DFT results

Sn2GaY2As (No. 38); PET-OMAD-S (machine-learned potential); lowest optical-branch frequency at the BZ center (negative for an imaginary mode) 44.75 cm-1
CuZn4As3 (P-6m2); PBEsol; electronic density of states near the Fermi level (within about 0.2 eV) 0.294 states/eV per atom
Sn2AlLiO6 (No. 146); MACE-MPA-0 (machine-learned potential); G_VRH 75.80 GPa; modulus of elasticity (Hill average) 193.2 GPa; stiffness matrix element C11 265.0 GPa; stiffness matrix element C12 104.0 GPa; stiffness matrix element C13 75.25 GPa; stiffness matrix element C33 249.7 GPa
MoW2N3 (No. 71); LDA (VWN); electronic density of states near the Fermi level (within about 0.2 eV) 0.617 states/eV per atom
NbMoS4, sheet, +3% uniaxial strain in its plane, at right angles to a shortest lattice vector, other dimensions held; PBEsol; electron work function 6.08 eV
Li5SbO5 (No. 12), uniaxially strained by +1.5% along [001]; PET-OMat-S (machine-learned potential); strain energy per atom 1.247 meV per atom; σ_uniaxial (tensile > 0) 2.650 GPa
GeSiO4 (No. 113), biaxially strained by +1% in the (001) plane; HSE06@PBE; calculated Eg^dir 4.840 eV
Ti3Hf (No. 123), sheared by +2.25% between the [110] and [001] axes; PBEsol; electronic density of states near the Fermi level (within about 0.2 eV) 1.796 states/eV per atom
InAlN2 (No. 166); r2SCAN (remark: doubtful: it includes the strain energy of another functional's geometry); formation energy -0.57 eV atom⁻¹
cubic Laves phase Pd2Sr; PBEsol (remark: without LO-TO splitting); ω_max(Γ) 221 cm-1
WNb (No. 166); TPSS; electronic density of states near the Fermi level (within about 0.2 eV) 1.151 states/eV per atom
Ti3ZrSi3Ge (No. 6); PBEsol; shortest Si nearest-neighbour distance 2.404 Å; d_max from Si to its first coordination shell 2.847 Å
InAlO3 (R3); SevenNet-0 (machine-learned potential); formation energy -2.19 eV atom⁻¹
MoNbSe4 (No. 8); GFN1-xTB (tight binding); electronic density of states near the Fermi level (within about 0.2 eV) 0.709 states/eV per atom
K2SnGeBr6 (Pm), on the lattice of K2SnGeCl6; r2SCAN; calculated E_gap 2.78 eV
TlLa3 (No. 221), biaxially strained by +1% in the (001) plane; PBEsol; calculated density 8.338 g/cm3; ⟨dNN⟩ 3.511 Å; shortest La nearest-neighbour distance 3.511 Å; d_max from La to its first coordination shell 3.549 Å; lattice strain Δd/d0 of the (001) planes -1.175 %